First-principles data

compound; space group; case; method; remark; result
In2Al; C2/m; in the In2Sn lattice; PET-OMAD-S (machine-learned potential); doubtful: it relaxed to a cell whose proportions differ from the given one's by over 8%; min. optical phonon freq. at Γ (imag. as negative) 36.01 cm^-1
Al2Te3Se2; Cm; -; PBEsol; -; "highest Γ-point phonon frequency of the simulation cell 358.1 cm^-1; alloy formation enthalpy from the I4/m parent compounds Al2Se5 and Al2Te5 60.67 meV per atom"
Sc3Hf; Immm; -; r2SCAN; -; "density of electronic states g(E) within roughly 0.4 eV on either side of the Fermi level 1.504 states/eV per atom; highest Γ-point phonon frequency of the simulation cell 210.0 cm^-1"
LaLuO3; Pmn2_1; -; PBEsol; -; "mean high-frequency relative permittivity 5.120; directionally averaged long-wavelength refractive index 2.263"
Sr2Au2NiO2Se2; I4/mmm; in the Sr2Ag2NiO2Se2 lattice; r2SCAN; doubtful; min. optical phonon freq. at Γ (imag. as negative) -64.89 cm^-1
CdHgTe2; R3m; -; PBEsol; -; min. optical phonon freq. at Γ (imag. as negative) 19.30 cm^-1
Sr3ZnN2O; P4/mmm; on the lattice of Ba3ZnN2O; r²SCANh; -; theoretical energy band gap 1.4 eV
CoPtCu10; C2/m; at 1.5 gigapascals; PBEsol; without LO-TO splitting; top zone-centre optical mode 272 cm^-1
V3Cr2W7; Immm; -; SevenNet-0 (machine-learned potential); -; "G_VRH 34.12 GPa; polycrystalline Young's modulus (Hill) 98.20 GPa; highest Γ-point phonon frequency of the simulation cell 220.8 cm^-1; alloy formation enthalpy from the Fm-3m parent compounds VW3 and VCr3 -60.34 meV per atom; Hill-averaged Poisson ratio 0.439; longitudinal acoustic velocity (polycrystalline average) 4.651 km/s"
Sc2CoIn; P4/mmm; -; r2SCAN; -; volume 19 Å³ per atom
TlGaF6; R-3; -; TM; -; formation energy from the elements -2.3 eV atom⁻¹
SbNS2Cl6; Immm; at 1.5 gigapascals; LDA; -; theoretical energy band gap 1.3 eV
CsRbK4Te2H2; I4/mmm; uniaxial strain ε = -1.5% along [110]; PBEsol; -; "total energy per atom referenced to zero strain 0.658 meV per atom; σ (uniaxial, tension positive) -0.440 GPa"
Zn2GeSiSb4; I-42m; -; PET-OMat-S (machine-learned potential); -; "G_VRH 22.53 GPa; polycrystalline Young's modulus (Hill) 58.28 GPa; elastic stiffness c11 68.76 GPa; elastic stiffness c12 36.68 GPa; elastic stiffness c13 37.95 GPa; elastic stiffness c33 60.68 GPa"
Hf2Ti3ZrN6; P-3m1; -; PET-MAD-S 1.6 (machine-learned potential); -; "elastic stiffness c44 181.4 GPa; Hill-averaged Poisson ratio 0.242; longitudinal acoustic velocity (polycrystalline average) 6.952 km/s; isotropic aggregate VS 4.054 km/s; Debye temperature from elastic constants 607.6 K"
CsNaHgSe2; I-4m2; -; TASK; -; hole effective mass (harmonic mean over directions) 0.657 mₑ